DFT results

a-InGaZnO (In:Ga:Zn = 2:1:1), O atom (bonded to 1 In, 1 Ga and 1 Zn; 2.77 Å from the defect) at an O vacancy holding two H (charge 0; as two H on metals; the missing O was bonded to 1 In, 1 Ga and 1 Zn; nearest metals Zn at 1.5 Å, Ga at 2.0 Å, In at 2.2 Å, Ga at 2.8 Å and Zn at 3.7 Å) by HSE06 on r²SCAN geometries (remark: such values missed their lab check; a learned potential made the glass) => ¹⁷O quadrupole coupling C_Q (eQV_zz/h) 4.01 MHz
amorphous oxide of Ga and Zn in the atomic ratio 1:5, O atom (bonded to 1 Ga and 2 Zn; 2.90 Å from the defect) (the higher in coupling of 2 such) at an O vacancy holding one H (charge -1; as H on metal; the missing O was bonded to 1 Ga and 2 Zn; nearest metals Zn at 1.8 Å, Zn at 2.1 Å, Zn at 2.7 Å, Zn at 2.7 Å and Ga at 2.9 Å) by LAK on r²SCAN geometries (remark: such values missed their lab check; a learned potential made the glass; metals trap two of the electrons, and in HSE06 such forms are almost never as stable as charge +1; the sign means little, as η is near 1) => ¹⁷O quadrupole coupling C_Q (eQV_zz/h) -4.25 MHz
a-InGaZnO (In:Ga:Zn = 1:4:1), O atom (bonded to 1 In, 1 Ga and 1 Zn; 3.22 Å from the defect) at an O vacancy (charge 0; the missing O was bonded to 3 Ga; nearest metals Ga at 1.6 Å, Ga at 1.7 Å, Ga at 2.4 Å, Ga at 2.8 Å and Ga at 3.2 Å) by LAK on r²SCAN geometries (remark: such values missed their lab check; a learned potential made the glass) => ¹⁷O quadrupole coupling C_Q (eQV_zz/h) 4.94 MHz
low-density amorphous InGaZnO4 (4.75 g/cm³), O atom (bonded to 3 In and 1 Zn; 3.03 Å from the defect) at an O vacancy holding one H (charge -1; as H on metal; the missing O was bonded to 3 In; nearest metals In at 2.0 Å, In at 2.2 Å, In at 2.3 Å, Ga at 3.2 Å and Zn at 3.6 Å) by HSE06 on r²SCAN geometries (remark: such values missed their lab check; a learned potential made the glass; it may ionize in a larger cell; metals trap two of the electrons, and in HSE06 such forms are almost never as stable as charge +1) => ¹⁷O quadrupole coupling C_Q (eQV_zz/h) 2.43 MHz
amorphous oxide of In and Ga in the atomic ratio 1:1, O atom (bonded to 2 In and 1 Ga at 1.84 to 2.18 Å) (the higher in coupling of 2 such), no defects, quench #3 by r²SCAN with semicore states (remark: such values missed their lab check; a learned potential made the glass; the sign means little, as η is near 1) => ¹⁷O quadrupole coupling C_Q (eQV_zz/h) 4.67 MHz
amorphous Ga-Zn oxide (Ga:Zn = 1:2), O atom (neighbours Zn at 1.90 Å (which has 4 O), Zn at 1.91 Å (3 O), Zn at 1.93 Å (4 O); 2.94 Å from the defect) at an O vacancy holding two H (charge 0; as two H on metals; the missing O was bonded to 1 Ga and 3 Zn; nearest metals Zn at 1.6 Å, Ga at 1.9 Å, Zn at 1.9 Å, Zn at 3.0 Å and Zn at 3.2 Å) by HSE06 on r²SCAN geometries (remark: such values missed their lab check; a learned potential made the glass) => ¹⁷O quadrupole coupling C_Q (eQV_zz/h) 4.93 MHz, EFG tensor asymmetry 0.49
a-InGaZnO (In:Ga:Zn = 5:1:3), O atom (bonded to 3 In; 3.07 Å from the defect) at an O vacancy holding two H (charge 0; as two H on metals; the missing O was bonded to 3 In and 1 Zn; nearest metals In at 2.0 Å, In at 2.5 Å, Zn at 2.5 Å, In at 2.7 Å and In at 2.8 Å) by LAK on r²SCAN geometries (remark: such values missed their lab check; a learned potential made the glass; includes a lasting rearrangement of the glass) => ¹⁷O quadrupole coupling C_Q (eQV_zz/h) 5.53 MHz
glassy In2O3, O atom (of a hydroxyl; neighbours In at 2.20 Å (which has 5 O), In at 2.24 Å (6 O), In at 2.35 Å (6 O); H at 0.990 Å; 0.99 Å from the defect) at interstitial H (charge -1; as a hydroxyl; nearest metals In at 2.6 Å, In at 2.7 Å, In at 2.8 Å, In at 2.9 Å and In at 3.0 Å) by LAK on r²SCAN geometries (remark: such values missed their lab check; a learned potential made the glass; metals trap two of the electrons, and in HSE06 such forms are almost never as stable as charge +1; includes a lasting rearrangement of the glass) => ¹⁷O quadrupole coupling C_Q (eQV_zz/h) -4.94 MHz, EFG tensor asymmetry 0.39
amorphous oxide of In and Ga in the atomic ratio 1:2, O atom (bonded to 1 In and 2 Ga at 1.90 to 2.06 Å), no defects, quench #1 by LAK on r²SCAN geometries (remark: such values missed their lab check; a learned potential made the glass) => ¹⁷O quadrupole coupling C_Q (eQV_zz/h) 4.97 MHz
amorphous In-Zn oxide (In:Zn = 2:1), O atom (bonded to 4 In; 3.64 Å from the defect) at an O vacancy holding one H (charge +1; as H on metal; the missing O was bonded to 3 In; nearest metals In at 2.0 Å, In at 2.1 Å, In at 2.8 Å, In at 3.3 Å and In at 3.7 Å) by LAK on r²SCAN geometries (remark: such values missed their lab check; a learned potential made the glass) => ¹⁷O quadrupole coupling C_Q (eQV_zz/h) -2.78 MHz
amorphous In-Ga-Zn oxide (In:Ga:Zn = 3:1:2), O atom (bonded to 2 In and 1 Ga; to 3 In and 1 Ga without the defect; 2.77 Å from the defect) at an O vacancy (charge 0; the missing O was bonded to 2 In and 1 Ga; nearest metals In at 1.7 Å, In at 1.9 Å, Ga at 2.3 Å, In at 3.3 Å and In at 3.7 Å) by LAK on r²SCAN geometries (remark: such values missed their lab check; a learned potential made the glass; it may ionize in a larger cell) => ¹⁷O quadrupole coupling C_Q (eQV_zz/h) -4.01 MHz
amorphous In-Ga-Zn oxide (In:Ga:Zn = 4:1:1), O atom (bonded to 4 In; 3.20 Å from the defect) at an O vacancy holding one H (charge -1; as H on metal; the missing O was bonded to 3 In and 1 Zn; nearest metals Zn at 1.6 Å, In at 2.1 Å, In at 2.2 Å, In at 3.6 Å and In at 3.7 Å) by LAK on r²SCAN geometries (remark: such values missed their lab check; a learned potential made the glass; it may ionize in a larger cell; metals trap two of the electrons, and in HSE06 such forms are almost never as stable as charge +1; includes a lasting rearrangement of the glass) => ¹⁷O quadrupole coupling C_Q (eQV_zz/h) -2.63 MHz